Computed values

Q: What does r2SCAN+rVV10, harmonic give for Rb2SnTe4 [Pnma] (element: Rb)?
A: The RMS displacement of Rb along one axis at 298 K (r2SCAN) is 0.195 Å.